| compound | space group | case | method | remark | result |
|---|---|---|---|---|---|
| Mg/O co-substituted B1-Al0.67Sc0.33N (Mg on 2.08% of cation sites, O on 2.08% of anion sites) | - | σ = 0, single SQS configuration, Al31Sc16MgN47O | r²SCAN+rVV10 | - | volume/cation 18.75 Å3 |
| a-Al2O3 slab with 7.2 surface OH per nm² | - | reaction O-H* + MoO2Cl2 → O-MoO2Cl* + HCl at a full inhibitor layer of isopropanol (bound by iPrOH + OH* → C3H7O* + H2O; 3.6 per nm²), cell footprint 1.11 nm² | r²SCAN+rVV10 | one patch of a glass that a learned potential made; the slab has a lower form | interatomic distance between the reacting hydrogen and chlorine atoms at the transition state 1.51 Å; interatomic distance between the reacting molybdenum and oxygen atoms at the transition state 2.32 Å; interatomic distance between the reacting oxygen and hydrogen atoms at the transition state 1.24 Å; interatomic distance between the reacting molybdenum and chlorine atoms at the transition state 3.06 Å |
| clean (100) surface of TiN | - | Mo atom (bonded to 5 Cl, and to N of the surface) of intact adsorbed MoCl5, adsorbed at a surface density of 0.86 × 10¹⁴ per cm² | PBEsol ΔSCF on r²SCAN+rVV10 geometries | its lab check passed, but had no case like this; may be in another magnetic state; its calibration, in a metal, may not carry over; less sure for a transition metal in a compound | Fermi-referenced Mo 3d5/2 XPS binding energy calibrated to a single measured peak 228.34 eV |
| Al4Ca | I4/mmm | Ca excess of 0.2 at.% | RPBE + dilute-defect thermodynamics | the same calculation in r2SCAN missed its lab check on diffusion in compounds | effective activation energy of Al vacancy diffusion along the c axis at 300 °C (formation + migration) 0.47 eV; apparent c-axis diffusion activation energy at 300 °C, Ca antisite–vacancy complex mechanism, formation plus migration 2.08 eV; effective activation energy of Al interstitial diffusion along the c axis at 300 °C (formation + migration) 2.67 eV |
| surface-bound MoNF5 on (001)-oriented, Mo/N-terminated beta-phase Mo2N | - | - | RPBE//rev-vdW-DF2 | the same calculation in rev-vdW-DF2 missed its lab check | ΔE_form (ref. Mo(s), HF(g), NH3(g), H2(g)) -3.04 eV |
| 4H-SiC | P63mc | interstitial C next to interstitial O, 4H polytype, charge +2, Cs symmetry, local vibrational mode: the highest of 6 found about its light atoms, mainly a stretch of C-C | PBEsol at r²SCAN's lattice | further local modes may be missing | ν_harm 1503 cm^-1 |
| Mo(321) surface reaction Cp → cyclo[CCHCHCHCH] + H (all species adsorbed) | - | - | rev-vdW-DF2 | not checked against measurements | reaction energy at infinite separation of the adsorbed species -0.28 eV |
| vapor-phase SiH2 insertion into a bond of MoCl4 producing Mo(SiH2Cl)Cl3 | - | - | ωB97X-D3(BJ) | - | length of the first reactant's molybdenum–chlorine bond undergoing reaction 2.22 Å; Mayer bond order of the first reactant's reacting molybdenum–chlorine bond 1.12; Mo partial charge in the first reactant (Hirshfeld scheme) 0.61 e |
| fluorinated wurtzite ZnO(10-10), with 11.9 F per nm² | - | reaction Zn* + 2 F* + H2(g) → Zn vacancy + ZnHF(g) + HF(g) at a top Zn atom (originally bonded to 4 F and 1 O), 1.34 nm² cell | ωB97M-V//r²SCAN+rVV10 | r2SCAN+rVV10 missed its lab check on which materials etch; the surface is metastable, as it has a lower form | overall ΔE per removed atom 2.86 eV |
| a-InGaZnO4 at a low density of 5.24 g/cm³ | - | Zn atom (bonded to 4 O at 1.90 to 2.02 Å), pristine, quenched model 5 | DFT (r2SCAN) | such values missed their lab check; a learned potential made the glass | C_Q (e²qQ/h) of ⁶⁷Zn -17.3 MHz; EFG asymmetry parameter η 0.50 |
| EtNH2 adsorbed on bare CoSi2(111), ending in a Si-Co-Si trilayer | - | intact molecule, surface coverage 0.91 nm^-2 | rev-vdW-DF2 | not checked against measurements | E_slab+ads − E_slab − E_ads,free -1.31 eV |
| wurtzite-type ZnO containing Y at 8.33% of cation sites and charge-balancing cation vacancies at 4.17% of cation sites | - | σ = 0, single SQS configuration, Zn42Y4O48 | DFT (r2SCAN) | not checked against measurements | lattice parameter a 3.247 Å; c lattice parameter 5.249 Å |
| a-GaZnO (Ga:Zn = 1:2) | - | O atom (neighbours Ga at 1.86 Å (which has 4 O), Zn at 2.01 Å (4 O), Zn at 2.01 Å (4 O), Zn at 2.18 Å (4 O); 2.73 Å from the defect) at an O vacancy (charge +2; the missing O was bonded to 4 Zn; nearest metals Zn at 2.1 Å, Zn at 2.4 Å, Zn at 2.5 Å, Zn at 2.9 Å and Ga at 3.0 Å) | LAK ΔSCF on r²SCAN geometries | not checked against measurements; a learned potential made the glass; includes a lasting rearrangement of the glass; without the cell's charged background, about 0.2 eV higher per unit of positive charge | core-electron binding energy shift ΔCEBE of O 1s from the O mean in the defect-free film 0.23 eV |
| orthorhombic Pca2₁ ZrO2 | - | (111)-oriented film under -1% epitaxial (biaxial) strain, coherent switching in which polar and spacer layers interchange | r²SCAN+rVV10 | - | mean anion displacement between the two polarization states, relative to the cations 0.593 Å; effective charge of an anion over its travel -1.97 e |
| α-cristobalite SiO2(101) slab with single (Q3) silanols at a coverage of 4.9 nm⁻² | - | C atom (bonded to 2 H, N and C) of intact adsorbed AlH3(NEtMe2), adsorbed at a surface density of 0.61 × 10¹⁴ per cm² | PBEsol ΔSCF on r²SCAN+rVV10 geometries | not checked against measurements | core-level C 1s binding-energy shift (relative to C bonded to 2 H, N and C in gaseous AlH3(NEtMe2)) -0.45 eV |
| Cu(111) (clean surface) | - | reaction PhCOOH → C7H5O2* + H* (by C-H scission; PhCOOH = benzoic acid), 0.88 nm² periodic slab, gas held at 10 Pa | transition-state theory on r²SCAN+rVV10 | this method missed its lab check on sticking probabilities; assumes that the H is carried off; with estimated vibrations | lg(r_net / s⁻¹) per site, competing pathways excluded, T = 150 °C -6.0; lg(r_net / s⁻¹) per site, competing pathways excluded, T = 250 °C -4.9; lg(r_net / s⁻¹) per site, competing pathways excluded, T = 350 °C -4.2; lg(r_net / s⁻¹) per site, competing pathways excluded, T = 450 °C -3.6 |
| a-InZnO (In:Zn = 1:1) | - | O atom (bonded to 3 In and 1 Zn; to 2 In and 1 Zn without the defect; 3.20 Å from the defect) at interstitial H (charge +1; as a hydroxyl; nearest metals In at 2.5 Å, In at 2.7 Å, In at 2.7 Å, Zn at 2.8 Å and Zn at 2.9 Å) | HSE06 on r²SCAN geometries | such values missed their lab check; a learned potential made the glass; includes a lasting rearrangement of the glass | oxygen-17 quadrupolar coupling C_Q 1.22 MHz |
| gas-phase electron-impact dissociative ionization e + FeCl2(CO)3 → FeCl2(CO)2⁺ + CO + 2e | - | - | B2GP-PLYP-D3(BJ)//ωB97X-D3(BJ) | not checked against measurements; a ground state's spin is unsure | minimum energy thermochemically required for the reaction at 0 K 9.20 eV |
| ZrO2 (polar orthorhombic, No. 29) doped with Zn and Mo on 3.12% and 3.12% of the cation sites respectively | - | σ = 0, Zr30ZnMoO64 SQS (one configuration), monodomain, direction 1 = longest axis, direction 3 = +P defined from the fluorite structure | DFT (PBEsol) | not checked against measurements | piezoelectric coefficient d33 -2.5 pm/V; piezoelectric coefficient d31 -5.3 pm/V; piezoelectric coefficient d32 -3.3 pm/V; piezoelectric coefficient d15 -4.2 pm/V; piezoelectric coefficient d24 10.1 pm/V; d33,f (clamped film, along c) -5.09 pm/V |
| Ru(0001) (clean surface) | - | reaction Hf(NMe2)4 → Hf(NMe2)3* + NMe2* (Hf(NMe2)4 = tetrakis(dimethylamido)hafnium) at a full inhibitor layer of ethanol (bound by EtOH → C2H5O* + ½ H2; 5.7 per nm²), 1.57 nm² periodic slab, gas held at 10 Pa | transition-state theory on optB88-vdW//r²SCAN+rVV10 | not checked against measurements; from a constrained structure, not a true saddle; the inhibitors move aside, over an unknown barrier; with estimated vibrations | common logarithm of the forward reaction rate coefficient (per second, from the adsorbed state) at 250 °C -17.9 |
| CuAl2 (copper dialuminide) | I4/mcm | diffusion of interstitial bromine, highest-energy transition state of 3D migration, Br with 4 Al and 4 Cu neighbors, host Al off-site | DFT (r2SCAN) | - | Br Bader charge -0.84 e; Bader atomic volume of bromine 21.3 Å3 |
| gas-phase dissociative electron attachment e⁻ + PEt → P⁻ + C2H5 | - | - | PBE0-D3(BJ)//ωB97X-D3(BJ) | not checked against measurements | minimum energy thermochemically required for the reaction at 0 K 1.89 eV |
| amorphous oxide with a metal composition of In:Ga:Zn = 3:1:1 | - | O atom (bonded to 3 In; 2.98 Å from the defect) at interstitial H (charge -1; as a hydroxyl; nearest metals In at 2.6 Å, In at 2.6 Å, In at 3.2 Å, Ga at 3.3 Å and Zn at 3.7 Å) | LAK on r²SCAN geometries | such values missed their lab check; a learned potential made the glass; metals trap two of the electrons, and in HSE06 such forms are almost never as stable as charge +1 | oxygen-17 quadrupolar coupling C_Q 4.72 MHz |
| Co(0001) (clean surface) | - | reaction Ru(tmm)(CO)3 → C7H5O3Ru* + H* (by C-H scission; Ru(tmm)(CO)3 = tricarbonyl(trimethylenemethane)ruthenium) at a full inhibitor layer of (dimethylamino)trimethylsilane (bound by SiMe3(NMe2) → SiC5H14N* + ½ H2; 2.0 per nm²), less one molecule per cell,, 1.47 nm² periodic slab, gas held at 10 Pa | transition-state theory on rev-vdW-DF2//r²SCAN+rVV10 | not checked against measurements; an unconfirmed saddle; no path to this product was searched; with estimated vibrations | log10 kr (reverse reaction, kr in s⁻¹) at 250 °C 9.2 |
| amorphous Ga2O3 | - | O atom (neighbours Ga at 1.87 Å (which has 4 O), Ga at 1.88 Å (5 O), Ga at 1.89 Å (4 O); 2.4 Å from the defect) at an O vacancy (charge 0; the missing O was bonded to 4 Ga; nearest metals Ga at 1.5 Å, Ga at 1.8 Å, Ga at 2.3 Å, Ga at 2.3 Å and Ga at 3.4 Å) | r²SCAN with a full core hole | such values missed their lab check; a learned potential made the glass | shift in the O K-edge absorption threshold with respect to the same atom without the defect 0.01 eV; shift in the center of gravity of the O K-edge absorption relative to the same atom without the defect -0.20 eV |
| the reactant complex of the gas-phase ligand exchange MoOF4 + Al(CH3)3 → MoO(CH3)F3 + Al(CH3)2F | - | singlet | ωB97X-D3(BJ) | - | entropy relative to the separated reactants at 298 K and 1 bar -144.1 J/(mol K); net Hirshfeld charge on the first reactant moiety 0.21 e |
| cod adsorbed on Si-terminated IrSi(011) (axes b < a < c) | - | cod: 1,5-cyclooctadiene | rev-vdW-DF2 | this method missed its lab check on binding energies | harmonic free energy of adsorption at 10 Pa and 200 °C -0.33 eV; harmonic free energy of adsorption at 10 Pa and 300 °C -0.01 eV; harmonic free energy of adsorption at 10 Pa and 400 °C 0.31 eV |
| O at the Σ3 (111)[1-10] symmetric tilt grain boundary in fcc Al | - | one solute atom per 0.83 nm² | DFT (r2SCAN) | not checked against measurements | surface segregation energy from an interstitial site in bulk Al, solute at its most stable site on either fracture surface (negative if bound) -0.89 eV |
| gaseous Ge(dmamp)2 | - | name: bis(1-dimethylamino-2-methyl-2-propoxo)germanium | binary-encounter-Bethe (BEB) theory on Hartree-Fock orbitals with an ωB97M-V threshold | not checked against measurements | electron-impact ionisation rate coefficient for Maxwellian electrons at kT = 2 eV 1.3e-15 m³/s; electron-impact ionisation rate coefficient for Maxwellian electrons at kT = 3 eV 8.2e-15 m³/s; electron-impact ionisation rate coefficient for Maxwellian electrons at kT = 5 eV 5.1e-14 m³/s; electron-impact ionisation rate coefficient for Maxwellian electrons at kT = 10 eV 2.7e-13 m³/s |
| an isolated pair of neutral C and Mn atoms | - | lowest electronic state found, spin-unrestricted | scalar-relativistic r²SCAN | - | spin-squared expectation value ⟨S²⟩ at 0.35 Å 0.75; spin-squared expectation value ⟨S²⟩ at 0.4 Å 0.75; spin-squared expectation value ⟨S²⟩ at 0.45 Å 0.75; spin-squared expectation value ⟨S²⟩ at 0.5 Å 0.75; spin-squared expectation value ⟨S²⟩ at 0.6 Å 0.75; spin-squared expectation value ⟨S²⟩ at 0.7 Å 3.75 |
| otherwise H-covered Si(110) | - | band of the bend of GeH bonded to three Si (2 modes per cell) at the reacting site before the step Cl* + H* → HCl(g) (at two bonded surface atoms (Si-Cl and Ge-H)), 1.3 nm² cell | DFT (PBEsol) | not checked against measurements; rough, from few k-points | infrared intensity per cell, sum of the two in-plane polarizations 390 km/mol |
| β-Si3N4(0001) with 6.0 NH2 and 6.0 NH per nm² | - | Al atom (in C3H9AlNO; bonded to O and N, and to 3 N of the surface) of the adsorbed product of the step N-AlMe(OiPr)* + NH3 → N-Al(NH2)(OiPr)* + CH4 (earlier: AlMe2(OiPr) monomer binds at N-H and loses Me as CH4), coverage 0.67 per nm² | r²SCAN+rVV10 | the product may have lower forms | bonded Al–O distance 1.79 Å; bonded Al–N distance 1.85 Å; minimum Al–N bond distance to the substrate 1.87 Å; longest Al–N bond length to the surface 2.23 Å; vertical offset Δz from the highest non-H atom of the pre-adsorption surface 0.2 Å |